Calculated properties

GaAlSb₂ [No. 115], Ga-site Mo (Mo_{Ga}), an ordered alloy
functional: HSE06 hybrid DFT
distance between Mo and its nearest neighbor Sb in the +1 charge state: 2.67 angstrom
off-center displacement of Mo (charge state +1): 0.06 angstrom
distance between Mo and its nearest neighbor Sb in the 0 charge state: 2.70 angstrom
off-center displacement of Mo (charge state 0): 0.14 angstrom
distance between Mo and its nearest neighbor Sb in the -1 charge state: 2.72 angstrom
off-center displacement of Mo (charge state -1): 0.05 angstrom